Calculated properties

Q: What does ωB97M-V without VV10//ωB97X-D3(BJ) give for gaseous Co(SiCl3)(CO)2 (name: dicarbonyl(trichlorosilyl)cobalt) (remark: not checked against measurements; a ground state's spin is unsure)?
A: The rotationally averaged electronic polarisability in the static limit is 19.3 Å³.

Task: estimate the transition-state theory on HSE06-D3(BJ)//r2SCAN+rVV10 result for the reaction N-H* + HfCp(NMe2)3 → N-Hf(C5H5)(NMe2)2* + HNMe2 (HfCp(NMe2)3 = (cyclopentadienyl)tris(dimethylamido)hafnium) at a full inhibitor layer of CF3COOH (bound by CF3COOH + NH2* → C2O2F3* + NH3; 3.4 per nm²) on amorphous Si3N4 film surface with NH2 and NH site densities of 4.3 and 4.3 nm⁻², respectively (supercell area 1.16 nm², p_gas = 10 Pa) (remark: not checked against measurements; from a constrained structure, not a true saddle; its edge-sharing tetrahedra may be unusually reactive; one patch of a glass that a learned potential made; the slab has a lower form; with estimated vibrations).
Answer: log10(net TOF / s⁻¹) at 150 °C, without competing reactions -31.7, log10(net TOF / s⁻¹) at 250 °C, without competing reactions -26.5 and log10(net TOF / s⁻¹) at 350 °C, without competing reactions -22.9

Task: estimate the harmonic transition-state theory on rev-vdW-DF2 result for the reaction Zr(N(CH3)2)2* → Zr(CH3NCH2)(N(CH3)2)* + H* on Si-terminated ZrSi2(021) (axes c < a < b) (remark: this method missed its lab check on barriers; the barrier may be too low, as DFT didn't follow the whole path).
Answer: log10 of the forward rate constant in s⁻¹ at 200 °C 3.3, log10 of the forward rate constant in s⁻¹ at 300 °C 4.9, log10 of the forward rate constant in s⁻¹ at 400 °C 6.1 and log10 of the reverse rate constant in s⁻¹ at 300 °C, per site at unit coverages 2.1

Q: What does HSE06 on r2SCAN geometries give for the T2 (I3) stacking fault on (0001) in Ge (P6_3/mmc, no. 194) (remark: not checked against measurements)?
A: The fault energy per unit area is -79.9 mJ/m².

Task: estimate the HSE result for LaAuGe (P63mc) (r2SCAN structure).
Answer: ρλ along the a axis at constant λ 66.8 ×10⁻¹⁶ Ω m², resistivity–mean free path product for transport along c, constant-λ approximation 173 ×10⁻¹⁶ Ω m² and resistivity times electron mean free path (same λ for all states, from the directional mean of the conductivity) 84.0 ×10⁻¹⁶ Ω m²

Task: estimate the CCSD(T)//ωB97X-D3(BJ) result for gaseous Mo(O2CH)2 (name: bis(formato)molybdenum) (remark: not checked against measurements; a ground state's spin is unsure).
Answer: EA_ad (rearranged anion structure) 0.63 eV and vertical detachment energy of the isomerized anion 2.77 eV

Task: estimate the PBEsol on HSE06 geometries result for an O vacancy with added 2 F (charge 0; 0.8 Å into the amorphous Al2O3 from the interface; nearest its centre are F at 0.9 Å, Al at 1.7 Å and F at 1.8 Å) in a stack of bixbyite-In2O3(001)/a-Al2O3 heterostructure (remark: atoms' shifts narrowly missed their lab check; one small model of the interface; includes a wider rearrangement of the stack).
Answer: defect-induced initial-state Al 2p CLS of a single atom at 1.7 Å from the centre of the defect 0.30 eV, defect-induced initial-state O 1s CLS of a single atom at 2.3 Å from the centre of the defect 0.23 eV, defect-induced initial-state In 3d CLS of a single atom at 2.5 Å from the centre of the defect 0.32 eV, defect-induced initial-state O 1s CLS of a single atom at 2.7 Å from the centre of the defect 0.16 eV, defect-induced chemical shift of the oxygen 1s binding energy (initial state, one atom, lower-valued of 2 environments at 2.8 Å from the defect centre) -0.31 eV and defect-induced chemical shift of the oxygen 1s binding energy (initial state, one atom, higher-valued of 2 environments at 2.8 Å from the defect centre) 0.00 eV

Q: What does HSE06 ΔSCF on r2SCAN geometries give for an O atom (neighbours Ga at 1.88 Å (which has 5 O), Zn at 2.08 Å (5 O), In at 2.09 Å (5 O), Zn at 2.19 Å (5 O); 3.2 Å from the defect) at an O vacancy holding one H (charge +1; as H on metal; the missing O was bonded to 3 In; nearest metals In at 2.1 Å, In at 2.2 Å, In at 2.6 Å, Zn at 3.3 Å and Zn at 3.5 Å) in amorphous multicomponent oxide with In, Ga and Zn cations in a mole ratio of 3:1:2 (remark: not checked against measurements; a learned potential made the glass; without the cell's charged background, about 0.2 eV higher per unit of positive charge)?
A: The ΔBE(O 1s) relative to the O mean in the defect-free film is 0.16 eV.

Task: estimate the ωB97M-V//ωB97X-D3(BJ) result for the gas-phase dissociation SnCl3(NHMe) → SnCl2(NHMe) + Cl (remark: not checked against measurements).
Answer: D_0 3.56 eV

Task: estimate the PBE0-D3(BJ) result for the gas-phase reaction Rh(allyl)3 + NH3 → Rh(allyl)2(NH2) + propene (remark: not checked against measurements).
Answer: reaction enthalpy at 298 K 80.9 kJ/mol and reaction entropy at a temperature of 298 K and a pressure of 1 bar 36 J/(mol K)

Task: estimate the ωB97M-V//ωB97X-D3(BJ) result for the gas-phase DEA reaction IrI2 + e⁻ → IrI + I⁻ (remark: not checked against measurements).
Answer: thermodynamic threshold (T = 0 K) -0.33 eV

Task: estimate the LAK on r2SCAN geometries result for an In atom (neighbours O at 2.05, 2.12, 2.14, 2.19, 2.42 and 2.52 Å; nearest metal Ga at 2.95 Å; 4.65 Å from the defect) at an O vacancy (charge +1; the missing O was bonded to 3 Ga; nearest metals Ga at 1.7 Å, Ga at 1.8 Å, Ga at 2.3 Å, Ga at 2.7 Å and Ga at 3.4 Å) in amorphous In-Ga oxide (In:Ga = 1:5) (remark: a learned potential made the glass; the structure isn't a minimum in HSE06; this form is never the stable one in HSE06).
Answer: s-orbital spin population in the atom's PAW sphere 0.001 electrons, p contribution to the atom's net spin in its projector augmented-wave (PAW) sphere 0.003 electrons and spin-up minus spin-down d occupation in the atom's PAW sphere 0.002 electrons

Task: estimate the r2SCAN with HSE06 band edges result for interstitial Ti in sphalerite ZnSe (remark: a lower state may be missing; less sure for a partly filled d or f shell; the host's gap may be too narrow).
Answer: (+/2+) double donor level above the valence band 1.42 eV and (+/2+) double donor level below the conduction band 1.00 eV

Task: estimate the r2SCAN+rVV10 result for the reaction [C5H6O2]H* + HfCp(NMe2)3 → [C5H6O2]Hf(C5H5)(NMe2)2* + HNMe2 (HfCp(NMe2)3 = (cyclopentadienyl)tris(dimethylamido)hafnium) at a full inhibitor layer of acetylacetone (enol) (bound by Hacac → C5H7O2* + ½ H2; 2.5 per nm²), less one molecule per cell, on bare Ru(0001) (1.57 nm² cell).
Answer: Bader atomic charge of the O atom taking part in the reaction, at the transition state -1.17 e, Bader atomic charge of the H atom taking part in the reaction, at the transition state 0.62 e, Bader atomic charge of the Hf atom taking part in the reaction, at the transition state 2.36 e and Bader atomic charge of the N atom taking part in the reaction, at the transition state -1.26 e

Task: estimate the r²SCAN result for an O atom (bonded to 4 Ga; to 3 Ga without the defect; 2.99 Å from the defect) at an O vacancy (charge 0; the missing O was bonded to 2 Ga; nearest metals Ga at 1.3 Å, Ga at 1.6 Å, Ga at 3.0 Å, Ga at 3.5 Å and Ga at 3.7 Å) in amorphous-phase Ga2O3 (remark: not checked against measurements; a learned potential made the glass; includes a lasting rearrangement of the glass; with the core hole its sign may differ).
Answer: O 1s binding energy shift without final-state effects, relative to the O average in the defect-free film 0.31 eV and initial-state O 1s core-level binding energy shift relative to the same atom in the defect-free structure 0.21 eV

Q: What does B2GP-PLYP-D3(BJ)//ωB97X-D3(BJ) give for the gas-phase dissociative ionization e⁻ + MgCp(SH) → MgCp⁺ + SH + 2 e⁻ (remark: not checked against measurements)?
A: The thermodynamic threshold (T = 0 K) is 10.17 eV.

Q: What does HSE give for Os on Ga's site in InGaZnO4 (P2/m) (Ga and Zn ordered in rows, charge +3, spin 1, about Cs symmetry, nucleus: O with 1 Ga at 1.93 Å, 1 Os at 2.06 Å and 2 Zn at 2.10 Å, 2.06 Å from the atom with the most spin)?
A: The smallest-magnitude principal value of the ¹⁷O hyperfine tensor is 0.09 MHz, the ¹⁷O principal hyperfine coupling constant (middle by magnitude) is 2.45 MHz, the principal component of A(¹⁷O) with the largest absolute value is 6.64 MHz and the core-polarization contribution to the ¹⁷O isotropic hyperfine coupling constant is 0.77 MHz.

Q: What does PBEsol on r2SCAN geometries give for an extra Al atom in amorphous Al2SiO5 (mean over cells' lowest sites) (remark: not checked against measurements; a learned potential made the glass; a charge between them is left out, as it didn't stay on the guest)?
A: The (+/3+) transition level above the valence band is 2.29 eV.

Q: What does RPBE//rev-vdW-DF2 give for the SiH2I2* → SiHI2* + H* step on the Si-terminated PtSi(011) slab (axes b < a < c) (remark: the barrier may be too low, as DFT didn't follow the whole path; the reactant is unbound in this method, so this means little)?
A: The Ea from the adsorbed reactant is 0.47 eV.

Task: estimate the transition-state theory on rev-vdW-DF2//r2SCAN+rVV10 result for the reaction Si3H8(g) → SiH(SiH3)2* + H* (dissociative adsorption) at the two atoms of the upper terrace's last dimer (bare Si and bare Si) on clean Si(001)-2×1 with rebonded SB steps (4.73 nm² cell) (remark: r2SCAN+rVV10 missed its lab check on barriers; the steps were kept buckled, though a level form with spins is lower in some methods).
Answer: log10 of the reaction rate per free site in s⁻¹ from the gas at 1 Torr and 400 °C 2.6, log10 of the reaction rate per free site in s⁻¹ from the gas at 1 Torr and 600 °C 2.2, log10 of the reaction rate per free site in s⁻¹ from the gas at 1 Torr and 800 °C 2.0, log10 of the reaction rate per free site in s⁻¹ from the gas at 1 Torr and 1000 °C 1.9, log10(k/s⁻¹) from the adsorbed state at 400 °C 8.9 and log10(k/s⁻¹) from the adsorbed state at 600 °C 9.8

Q: What does r²SCAN give for wurtzite ZnO with Mg on 16.7% of the cation sites ((0001) film at +2% biaxial strain, one quasi-random Zn40Mg8O48 cell, uniform polarization reversal through the layered hexagonal structure)?
A: The Ps along c (ΔP/2) is 74.5 μC/cm2.

Task: estimate the r2SCAN-D4//ωB97X-D3(BJ) result for the gas-phase DEA reaction GeH3(NCO) + e⁻ → GeH2(NCO) + H⁻ (remark: not checked against measurements).
Answer: thermodynamic threshold (T = 0 K) 2.71 eV

Q: What does rev-vdW-DF2 give for SiHCl3/IrSi(011), Si-terminated, axes b < a < c (remark: this method missed its lab check on binding energies)?
A: The harmonic free energy of adsorption at 10 Pa and 200 °C is 0.70 eV, the harmonic free energy of adsorption at 10 Pa and 300 °C is 0.94 eV and the harmonic free energy of adsorption at 10 Pa and 400 °C is 1.17 eV.

Q: What does transition-state theory on CCSD(T)//ωB97M-V with Lindemann falloff give for the gas-phase reaction CH2ICHO → CH2CO + HI (remark: the same calculation in ωB97M-V missed its lab check on main-group rates)?
A: The common logarithm of the gas-phase rate coefficient in s⁻¹ at 300 °C, N2 pressure 100 Pa is -6.2.

Task: estimate the scalar-relativistic r2SCAN result for a neutral Cs atom interacting with a neutral Ir atom in vacuum (lowest-energy electronic state found).
Answer: HOMO eigenvalue at an interatomic distance of 0.9 Å -2.25 eV, HOMO eigenvalue at an interatomic distance of 1 Å -2.69 eV, HOMO eigenvalue at an interatomic distance of 1.1 Å -4.05 eV, HOMO eigenvalue at an interatomic distance of 1.2 Å -5.81 eV, HOMO eigenvalue at an interatomic distance of 1.3 Å -5.88 eV and HOMO eigenvalue at an interatomic distance of 1.4 Å -5.65 eV

Task: estimate the HSE result for Mg replacing Ti in antiferrodistortive SrTiO3 (charge -1, spin 1/2, about C1 symmetry, nucleus: O with 1 Ti at 1.82 Å, 1 Mg at 2.03 Å and 3 Sr at 2.61 to 2.83 Å, 2.94 Å from the atom with the most spin) (remark: this charge is never the stable one; some of the distortion may be the host's own).
Answer: ¹⁷O hyperfine coupling (Axx + Ayy + Azz)/3 -4.61 MHz, ¹⁷O axial hyperfine parameter b with A∥ = a + 2b -4.31 MHz, ¹⁷O quadrupolar coupling constant CQ -0.70 MHz, electric field gradient asymmetry parameter 0.24, net spin within the atom's Voronoi cell 0.024 electrons and s-orbital spin population in the atom's PAW sphere 0.001 electrons

Q: What does PBEsol at r2SCAN's lattice give for an O vacancy next to a Si-on-Hf antisite defect in hafnon (HfSiO4) (charge +2, Cs symmetry, local vibrational mode: the highest of 5, mostly of atoms other than the defect's Si, in a phonon gap) (remark: its lab check passed, but had no case like this)?
A: The harmonic mode frequency ω at a supercell size of 96 sites is 809 1/cm.

Task: estimate the RPBE//r2SCAN+rVV10 result for H2 adsorbed on clean TiN(100) (lateral cell area: 1.16 nm²) (remark: not checked against measurements; its electronic state is in doubt).
Answer: molecular ΔE_ads (negative for binding) 0.08 eV

Task: estimate the GGA-PBEsol result for Al migration by the vacancy mechanism in BN (F-43m) (path: the lowest for long-range travel, on B's site, paired with a vacancy of B, charge -3) (remark: not checked against measurements).
Answer: migration barrier 3.10 eV

Q: What does a collision-limit estimate on ωB97M-V//PBE0-D3(BJ) give for the gas-phase reaction AuMe(N2) → AuMe + N2 (remark: not checked against measurements)?
A: The log10 of an upper bound on the high-pressure rate constant in s⁻¹ at 200 °C is 11.0, the log10 of an upper bound on the high-pressure rate constant in s⁻¹ at 300 °C is 12.0 and the log10 of an upper bound on the high-pressure rate constant in s⁻¹ at 400 °C is 12.7.

Task: estimate the r2SCAN+rVV10 result for the reaction MoO2Cl2 → MoO2Cl2* (between the inhibitors) at a full inhibitor layer of hexafluoroacetylacetone (enol) (bound by Hhfac → C5HO2F6* + ½ H2; 2.6 per nm²) on clean Mo(110) surface (lateral cell area: 1.54 nm²) (remark: not checked against measurements; the inhibitors move aside, over an unknown barrier).
Answer: final-state energy with products adsorbed, relative to reactants at infinite separation -2.50 eV

Q: What does transition-state theory on rev-vdW-DF2//r2SCAN+rVV10 give for HfCl4 adsorbed on a full inhibitor layer of bis(dimethylamino)dimethylsilane (bound by SiMe2(NMe2)2 + 2 H* → SiC4H13N* + C2H7N; 2.0 per nm²), less one molecule per cell, on amorphous WO3 with 4.1 × 10¹⁴ OH/cm² (model of W native oxide) (supercell area 1.46 nm², p_gas = 10 Pa) (remark: not checked against measurements; one patch of a glass that a learned potential made; with estimated vibrations)?
A: The common logarithm of the fraction of sites occupied by the intact molecule at equilibrium at 250 °C, disregarding reactions is 0.0.